{"compound": "triclinic Hf₇ZrO₁₆", "space_group": "P1", "system": "Al at the Hf position (Al_Hf), Wyck. 1a, frac. coords. 0.53 0.03 0.56, most defect-favoring growth limit", "method": "r2SCAN with HSE06 band edges", "formation energy with the Fermi level at midgap [eV]": 0.76}
{"compound": "orthorhombic zinc gallate", "space_group": "Imma", "system": "Zn interstitial (Znᵢ), at the chemical potential limit most favorable to the defect", "method": "r2SCAN with HSE06 band edges", "remark": "further charges may be stable", "formation energy with the Fermi level at midgap [eV]": 1.30}
{"compound": "Ba2SrWO6", "space_group": "R-3", "system": "V on W's site, in the growth that favours it most", "method": "r2SCAN with HSE06 band edges", "formation energy with the Fermi level at midgap [eV]": 1.35}
{"compound": "tetragonal Al₂SbAs", "space_group": "P4̄m2", "system": "Mn at the Al position (Mn_Al), at the chemical potential limit most favorable to the defect", "method": "r2SCAN+rVV10 with HSE06 band edges", "formation energy with the Fermi level at midgap [eV]": 0.90}
{"compound": "hexagonal InAlO₃", "space_group": "P6₃/mmc", "system": "Mg at the In position (Mg_In), at the chemical potential limit most favorable to the defect", "method": "r2SCAN with HSE06 band edges", "remark": "further charges may be stable", "formation energy with the Fermi level at midgap [eV]": 0.94}
{"compound": "orthorhombic Zn₂VN₃", "space_group": "Cmc2₁", "system": "Mo at the vanadium position (Mo_V), equilibrated with the crystal's decomposition phases", "method": "r2SCAN with HSE06 band edges", "remark": "further charges may be stable", "formation energy with the Fermi level at midgap [eV]": -0.11}
{"compound": "orthorhombic Mg₂GaSbN₄", "space_group": "Pmn2₁", "system": "W at the Sb position (W_Sb), equilibrated with the crystal's decomposition phases", "method": "r2SCAN with HSE06 band edges", "remark": "further charges may be stable", "formation energy with the Fermi level at midgap [eV]": 0.45}
{"compound": "HZO", "space_group": "P1̄", "system": "Zr-on-Hf antisite defect (Zr_Hf), at the chemical potential limit most favorable to the defect", "method": "r2SCAN with HSE06 band edges", "remark": "further charges may be stable", "formation energy with the Fermi level at midgap [eV]": 0.00}
{"compound": "monoclinic La₄N₂Se₃", "space_group": "C2/c", "system": "F at the Se position (F_Se), lattice site 4e (0, 0.4, 0.25), growth environment where the defect forms most readily", "method": "r2SCAN+rVV10 with HSE06 band edges", "remark": "further charges may be stable", "formation energy with the Fermi level at midgap [eV]": -0.37}
{"compound": "orthorhombic Cd₂ZnO₃", "space_group": "Imm2", "system": "Zn interstitial (Znᵢ), at the chemical potential limit most favorable to the defect", "method": "r2SCAN with HSE06 band edges", "remark": "further charges may be stable", "formation energy with the Fermi level at midgap [eV]": -0.85}
{"compound": "wolframite-type gallium tantalate", "system": "Ga interstitial (Gaᵢ), at the chemical potential limit most favorable to the defect", "method": "r2SCAN with HSE06 band edges", "remark": "further charges may be stable", "formation energy with the Fermi level at midgap [eV]": -0.58}
{"compound": "HfSnSi2O7", "space_group": "C2", "system": "Hf on Sn's site, in the growth that favours it most", "method": "r2SCAN with HSE06 band edges", "remark": "further charges may be stable", "formation energy with the Fermi level at midgap [eV]": 2.08}
{"compound": "rhombohedral BTO", "space_group": "R3m", "system": "Co at the Ba position (Co_Ba), at the chemical potential limit most favorable to the defect", "method": "r2SCAN with HSE06 band edges", "formation energy with the Fermi level at midgap [eV]": 1.75}
{"compound": "monoclinic Mg₂NbN₃", "space_group": "C2/c", "system": "W at the Nb position (W_Nb), at the chemical potential limit most favorable to the defect", "method": "r2SCAN with HSE06 band edges", "remark": "further charges may be stable", "formation energy with the Fermi level at midgap [eV]": -0.03}
{"compound": "ζ-niobium(V) oxide", "system": "Ti at the Nb position (Ti_Nb), at the chemical potential limit most favorable to the defect", "method": "r2SCAN with HSE06 band edges", "formation energy with the Fermi level at midgap [eV]": 0.92}
{"compound": "orthorhombic Mg₃MoN₄", "space_group": "Pmn2₁", "system": "Nb at the Mo position (Nb_Mo), equilibrated with the crystal's decomposition phases", "method": "r2SCAN with HSE06 band edges", "formation energy with the Fermi level at midgap [eV]": 0.92}